Calculated properties

PBEsol run on Ba2CoN2 [I4/mmm, #139], (001)-oriented surface, thickness t = 19.0 Å finished: work function φ = 1.47 eV
HSE06 run on Mg2La8In [C2/m], (001) surface, 15.2 Å film finished: work function φ = 2.96 eV
vdW-DF-C09 run on Zr4ZnIn [C2/m, #12], (010)-oriented surface, thickness t = 7.8 Å finished: work function φ = 3.03 eV
PBEsol run on V2AlC, thin film exposing the (11-20) face, about 7 Å thick, orientation given in the ordered crystal's axes, with tin in place of the outermost aluminum finished: work function φ = 3.93 eV
PBEsol run on La2ScGe2 [P4/mbm, #127], (100)-oriented surface, thickness t = 14.9 Å finished: work function φ = 2.58 eV
HSE06 run on BaAu3Bi3 [P63/m, #176], (0001)-oriented surface, thickness t = 9.6 Å finished: work function φ = 4.03 eV
HSE06 run on IrNi3 [P4/mmm, #123], (110)-oriented surface, thickness t = 11.0 Å (remark: doubtful: the cells may be in different spin or electronic states, so their differences needn't come from the stated change) finished: work function φ = 4.66 eV
HISS run on Ta3WRu2 [P4/mmm, #123], (101)-oriented surface, thickness t = 12.0 Å finished: work function φ = 4.38 eV
HSE06 run on Hf3Pd2NiGaAl2 [Amm2], (010) surface, 6.1 Å film finished: work function φ = 4.05 eV
PBEsol run on Ti2NbIn [P4/mmm], (110) surface, 4.7 Å film finished: work function φ = 4.37 eV
r2SCAN run on PtAg3, thin film exposing the (11-20) face, approximately 8 Å thick, {110} in cubic notation, with magnesium replacing the outermost silver finished: work function φ = 3.53 eV
HSE06 run on ScV4Ru5 [P4/mmm, #123], (110)-oriented surface, thickness t = 8.5 Å finished: work function φ = 4.59 eV
r2SCAN run on La2Rh2Pd [Immm], (100) surface, 6.9 Å film finished: work function φ = 3.10 eV
HSE12 run on Sc3PtGa2Al3 [P-62m, #189], (10-10)-oriented surface, thickness t = 11.5 Å finished: work function φ = 3.83 eV
r2SCAN run on Ti2RuNiGe2 [Pmn21, #31], (100)-oriented surface, thickness t = 5.7 Å (remark: doubtful: the cells may differ in a second way, such as a distortion that only some of them made, so their differences needn't come from the stated change) finished: work function φ = 4.46 eV
r2SCAN+rVV10 run on ordered Sn0.25Ge0.75 [R-3, #148], (11-20)-oriented surface, thickness t = 10.3 Å finished: work function φ = 4.71 eV